Calculations on Li substituting for Ru in amorphous Ru₈₀P₂₀ (site average) with r2SCAN (remark: a learned potential made the glass) yield an atoms-in-molecules (AIM) charge on Li of 0.84 e, a Bader volume of Li of 2.9 Å³, a Li magmom of 0 μ_B and a nearest-neighbor distance of Li of 2.42 angstrom. With HISS, we obtain for a Si vacancy near the interface of Al2O3 on 4H-SiC(0001) (5.9 Å into the 4H-SiC from interface 1, the Si face, (0001), of 4H-SiC against Al2O3, at a site bonded to 4 C) (remark: one site in one model; the defect moves or rebonds away from this site; the same calculation in HSE06 missed its lab check) an effective correlation energy U_eff at charge state +1 of 0.77 eV, an effective correlation energy U_eff at charge state 0 of -0.35 eV and an effective correlation energy U_eff at charge state -1 of 0.83 eV. Calculations on Be_Si in silicon-I (charge -1, spin 1/2, about Cs symmetry, nucleus: Si with 1 Be at 2.21 Å and 3 Si at 2.35 to 2.38 Å, 3.64 Å from the atom with the most spin, mean of 2 alike) with r2SCAN on HSE06 geometries (remark: probably depends on the cell's size) yield a Voronoi spin population of the atom of 0.026 electrons. Calculations on the reaction Ir(MeCp)(cod)* → Ir(cod)* + (MeCp)* on Ir(111) precovered with 5.6 NH per nm² (1.61 nm² cell, cod: 1,5-cyclooctadiene) with harmonic transition-state theory on r2SCAN+rVV10//rev-vdW-DF2 (remark: the same calculation in rev-vdW-DF2 missed its lab check on clean surfaces' barriers; the layer has a lower arrangement that the search missed; the search may have missed a lower arrangement of the layer; DFT didn't follow the whole path; may be too fast, as any rise to the separated fragments isn't counted) yield a log10(k_f/s⁻¹) at 200 °C of -7.7, a log10(k_f/s⁻¹) at 300 °C of -4.3, a log10(k_f/s⁻¹) at 400 °C of -1.8 and a log10 of the probability of reaction per impinging gas molecule at 300 °C, provided the layer does not block it of -11.2. Calculations on polar orthorhombic (Pca21) ZrO2 ((011) film at +1% biaxial strain, uniform polarization reversal with the polar and spacer layers swapping roles) with LDA (remark: not checked against measurements) yield a polarization reversal barrier of 45.0 meV per formula unit and a spontaneous polarization P_s (half the switched charge along c) of 54.4 μC/cm2. Calculations on Al(Me-amd)I2 adsorbed on Al/Cu-terminated θ-CuAl2(101) (Me-amd: N,N'-dimethylacetamidinate) with optB88-vdW//rev-vdW-DF2 (remark: the same calculation in rev-vdW-DF2 missed its lab check on binding energies) yield a free energy of adsorption with harmonic vibrational contributions at 200 °C and 10 Pa of -0.24 eV, a free energy of adsorption with harmonic vibrational contributions at 300 °C and 10 Pa of 0.08 eV and a free energy of adsorption with harmonic vibrational contributions at 400 °C and 10 Pa of 0.40 eV. With HISS, we obtain for a nearest-neighbor P_Ge–V_Ge pair in zinc-blende Si₀.₅Ge₀.₅ (No. 216) (alloy with ordered site occupancy, spin-only moment 1 μ_B at charge state 0, 0 μ_B at charge state -1) (remark: the same atoms are lower as another defect; it has rearranged away from the named sites; a lower electronic state was found; such values missed their lab check) an E_em^vert (e⁻ capture, initial q = 0) of 0.27 eV, a vertical electron photoionization energy of the defect in charge state -1 of 0.97 eV, a vertical emission energy for radiative hole capture at charge state -1 of 0.39 eV and an E_abs for hole photoemission to the valence band from q = 0 (vertical) of 1.08 eV. Calculations on TS3 for Si–N cleavage in Si(OH)₃-NHSiH₃ (Si3N4 cluster model) by OH⁻ in water (6 further explicit waters, etchant at 1 mol/L, associative path; at this point: Si-N breaks) with ωB97M-V/SMD//B3LYP-D4 yield a Si–N(leaving group) Wiberg bond index of 0.23, an IAO charge on the central Si atom of 1.83 e and an IAO charge on the leaving N of -0.96 e.